DFT results

the reaction CH2CCHCCH* → CH2CCHCC* + H* on Al-terminated NiAl(100)
functional: r2SCAN+rVV10//rev-vdW-DF2
remark: the same calculation in rev-vdW-DF2 missed its lab check
Ea from the adsorbed reactant: 1.32 eV
transition-state level on the energy profile, with the gas-phase reactant as zero: -3.53 eV

fragmentation CH2CH(a) → CH2(a) + CH(a) on (210)-oriented HfSi with silicon termination (axis convention b < c < a)
functional: optB88-vdW//rev-vdW-DF2
remark: the same calculation in rev-vdW-DF2 missed its lab check
Ea from the adsorbed reactant: 1.62 eV

Al(C2H5)3(a) → Al(C2H5)2(a) + C2H5(a) on Al-terminated Al3Ti(110) with 2.9 adsorbed CH3CH(CH3)O per nm², 1.4 nm² of surface per periodic cell
functional: optB88-vdW//rev-vdW-DF2
remark: the same calculation in rev-vdW-DF2 missed its lab check on clean surfaces' barriers; an adsorbed state may be short-lived; the layer rearranges into a lower form than its reference
Ea from the adsorbed reactant: 0.37 eV

reaction Mo(CH2CHCH2)Cp(CO)2* → Mo(cyclo[CCHCHCHCH])(CH2CHCH2)(CO)2* + H* on Mo(110) precovered with 4.6 NH per nm², 1.75 nm² of surface per periodic cell
functional: rev-vdW-DF2
remark: this method missed its lab check on clean surfaces' barriers; the barrier may be too high, as the path starts above the reactants' lowest state
Ea from the adsorbed reactant: 1.51 eV
transition-state level on the energy profile, with the gas-phase reactant as zero: -3.27 eV
transition-state destabilisation relative to the clean surface, both energies referenced to the gas (positive = less stable): 0.95 eV

reaction Ru(C2H5)Cp(CO)2* → RuCp(CO)2* + C2H5* on Ru(0001) precovered with 5.0 O per nm², 1.59 nm² of surface per periodic cell
functional: rev-vdW-DF2
remark: this method missed its lab check on clean surfaces' barriers; the barrier may be too high, as the path starts above the reactants' lowest state
Ea from the adsorbed reactant: 0.77 eV

splitting of an adsorbed CCHCHC molecule into 2 CHC adspecies on Ir(100)
functional: optB88-vdW//rev-vdW-DF2
remark: the same calculation in rev-vdW-DF2 missed its lab check
Ea from the adsorbed reactant: 1.29 eV

breakdown of CH2C(C)C(C)CH2 already adsorbed on Al/Ru-terminated RuAl(110) into CH2C(C)CC* and CH2*
functional: RPBE//rev-vdW-DF2
Ea from the adsorbed reactant: 1.45 eV

the reaction hfac* → CF3C(O)CC(CF3)O* + H* on Al/Cu-terminated θ-CuAl2(101), hfac: hexafluoroacetylacetonate
functional: rev-vdW-DF2
remark: this method missed its lab check; the surface itself rearranges
Ea from the adsorbed reactant: 1.56 eV

reaction Rh(hfac)(CO)* → Rh(hfac)* + CO* on Rh(100), hfac: hexafluoroacetylacetonate
functional: r2SCAN+rVV10//rev-vdW-DF2
remark: the same calculation in rev-vdW-DF2 missed its lab check
Ea from the adsorbed reactant: 0.43 eV

reaction Al(CH3)2* → Al(CH3)* + CH3* on Al-terminated D0₂₃-ZrAl3(110)
functional: optB88-vdW//rev-vdW-DF2
remark: the same calculation in rev-vdW-DF2 missed its lab check
Ea from the adsorbed reactant: 0.00 eV

the reaction Ta(CH3O)4(NH)* → Ta(CH3O)3(NH)* + CH3O* on N-terminated ε-TaN(10-11)
functional: rev-vdW-DF2
remark: this method missed its lab check; the barrier may be too low, as DFT didn't follow the whole path
Ea from the adsorbed reactant: 0.13 eV

reaction Ni(CH2CHCH2)(Cp)* → Ni(CH2CHCH2)* + (Cp)* on Ni/Si-terminated NiSi(111) precovered with 5.2 Cl per nm², 1.16 nm² of surface per periodic cell
functional: rev-vdW-DF2
remark: this method missed its lab check on clean surfaces' barriers; the saddle has no imaginary mode on a rigid slab; the layer rearranges into a higher form than its reference, and a lower one may exist; the search may have missed a lower arrangement of the layer; DFT didn't follow the whole path
Ea from the adsorbed reactant: 0.66 eV
transition-state level on the energy profile, with the gas-phase reactant as zero: -0.03 eV